DFT results

| Compound | Symmetry | Functional | Remark | Density of states within about 0.2 eV of the Fermi level [states/eV per atom] |
|---|---|---|---|---|
| tetragonal Hg2Mg2S3Te | P4mm | r2SCAN-L | - | 0.169 |
| TaCu2 | Immm | WC | doubtful | 0.374 |